N-doped tetragonal (P42/nmc) Hf0.5Zr0.5O2 with N on 3.12% of anion sites and charge-compensating O vacancies on 1.56% of O sites, -2% biaxial strain relative to the polar phase's (111) plane, lowest-energy orientation for this phase, one Hf16Zr16O61N2 SQS cell
functional: PBEsol
remark: not checked against measurements; the tetragonal cell is distorted, and is tetragonal only on average
mean electronic dielectric constant: 5.45

polar orthorhombic (Pca21) Hf0.5Zr0.5O2 with Si on 6.25% of the cation sites and Ce on 6.25% of the cation sites, stress-free, one quasi-random Hf14Zr14Si2Ce2O64 cell
functional: r²SCAN+rVV10
remark: not checked against measurements
mean electronic dielectric constant: 4.92

Ca+W co-substituted Hf0.5Zr0.5O2 with the tetragonal P42/nmc structure (cation-site fractions: 3.12% Ca, 3.12% W), no applied stress, one SQS realization with cell contents Hf15Zr15CaWO64
functional: r²SCAN+rVV10
remark: not checked against measurements
mean electronic dielectric constant: 4.93

Hf0.5Zr0.5O2:Eu (Pca2₁, 12.5% cation-site substitution, 3.12% of O sites vacant for charge balance), no applied stress, one SQS realization with cell contents Hf14Zr14Eu4O62
functional: HSE06
remark: not checked against measurements
mean electronic dielectric constant: 4.43

monoclinic P21/c Hf0.75Zr0.25O2 with 6.25% cation-site Al doping and 1.56% of O sites vacant for charge compensation, no applied stress, one SQS realization with cell contents Hf23Zr7Al2O63
functional: PBEsol
remark: not checked against measurements
mean electronic dielectric constant: 4.91

polar Pca2₁ phase of HfO2 with 12.5 cat.% Al and 6.25 cat.% Mo, no applied stress, one SQS realization with cell contents Hf26Al4Mo2O64
functional: LDA
remark: not checked against measurements
mean electronic dielectric constant: 5.34

polar orthorhombic (Pca21) Hf0.5Zr0.5O2 with La on 6.25% of the cation sites and H on 3.12% of the anion sites, stress-free, one quasi-random Hf15Zr15La2O62H2 cell
functional: LDA
remark: not checked against measurements
mean electronic dielectric constant: 5.33

Sc-V co-doped m-HfO2 (P21/c), 6.25 cat% Sc and 6.25 cat% V, no applied stress, one SQS realization with cell contents Hf28Sc2V2O64
functional: PBEsol
remark: not checked against measurements
mean electronic dielectric constant: 5.32

Sr+Mo co-substituted HfO2 with the tetragonal P42/nmc structure (cation-site fractions: 6.25% Sr, 6.25% Mo), no applied stress, one SQS realization with cell contents Hf28Sr2Mo2O64
functional: r2SCAN
remark: not checked against measurements; the tetragonal cell is distorted, and is tetragonal only on average
mean electronic dielectric constant: 4.79

polar Pca2₁ phase of Hf0.5Zr0.5O2 with 9.38 cat.% Al and 9.38 cat.% V, no applied stress, one SQS realization with cell contents Hf13Zr13Al3V3O64
functional: r²SCAN+rVV10
remark: not checked against measurements
mean electronic dielectric constant: 5.07